DFT results

At the DFT (r2SCAN) level, Mn7Ir (Fm-3m) shows a shear modulus G of 80 GPa and a Young modulus of 196 GPa.
At the hybrid DFT (HSE06) level, CoIn2AlO6 (Amm2) shows a calculated lowest direct bandgap of 2.52 eV.
According to DFT (r2SCAN), BaNi (Cmcm) has an average volume per atom of 33.5 Å^3/atom.
According to r²SCAN+rVV10, Ag2CdGeTe4 (I-4) has an average volume per atom of 31.7 Å^3/atom.
According to DFT (r2SCAN), NaAgCuAuS2 (Fddd) has a ΔEf of -0.49 eV/atom.
At the DFT (r2SCAN) level, Sr2CuNiCoFeN4 (P21/m) shows an average volume per atom of 15.3 Å^3/atom.
According to r²SCAN+rVV10, FeBSe3 (C2/m) has a ΔEf of -0.23 eV/atom.
At the DFT (r2SCAN) level, CrNiSi2 (P4/mmm) shows a mass per unit volume of 6.06 g/cm³, a ΔE vs. competing phases of 168 meV atom⁻¹, an E_coh of 4.58 eV/atom and a DOS(EF) of 0.32 per eV per atom.